Calculated properties

formula, theory, remark, thermodynamic energy threshold E_thr at 0 K [eV]
gas-phase dissociative electron attachment e⁻ + Ti(iPr)(OMe)3 → Ti(iPr)(OMe)2⁻ + OCH3, r2SCAN-D4//ωB97X-D3(BJ), not checked against measurements; a ground state's spin is unsure, 4.32